NbBiSrBaO$_6$ (P222)
functional: r2SCAN shifted to the HSE06 gap with spin–orbit coupling
refractive index extrapolated to infinite wavelength: 2.26
optical dielectric constant: 5.10
refractive index n (λ = 589 nm): 2.37
double refraction at long wavelengths: 0.035
birefringence at 589 nm: 0.047
constringence: 13

CdAg$_2$O$_4$ (I4$_1$/a)
functional: r2SCAN shifted to the HSE06 gap
refractive index extrapolated to infinite wavelength: 2.78
optical dielectric constant: 7.73
refractive index n (λ = 589 nm): 3.21
double refraction at long wavelengths: 0.368
birefringence at 589 nm: 0.399
direct-transition absorption onset at α = 1 × 10⁴ cm⁻¹: 2.19 eV

AuGeTeO6 (C2/c)
functional: r2SCAN shifted to the HSE06 gap
refractive index extrapolated to infinite wavelength: 2.30
optical dielectric constant: 5.28
refractive index n (λ = 589 nm): 2.96
double refraction at long wavelengths: 0.550
birefringence at 589 nm: 1.721
direct-transition absorption onset at α = 1 × 10⁴ cm⁻¹: 2.24 eV

C$_8$H$_{10}$K$_4$O$_{13}$ (C2)
functional: r2SCAN+rVV10 shifted to the HSE06 gap
refractive index extrapolated to infinite wavelength: 1.56
optical dielectric constant: 2.43
refractive index n (λ = 589 nm): 1.57
double refraction at long wavelengths: 0.055
birefringence at 589 nm: 0.057
constringence: 65